Calculated properties

Crystal  Space group  System  Theory  Cell volume per atom [Å3/atom]
zirconium sulfide ZrS2  P6_3mc  biaxially strained by -4.5% in the (0001) plane  MACE-MPA-0+D3(BJ) (machine-learned potential)  21
cesium yttrium sulfide CsYS2  P6_3/mmc  -  PET-OMat-S (machine-learned potential)  29